{"formula": "Ru-Co-Al compound RuCoAl2", "sg": "Cmmm", "xc": "BLYP", "density of states within about 0.4 eV of the Fermi energy [states/eV per atom]": 0.681}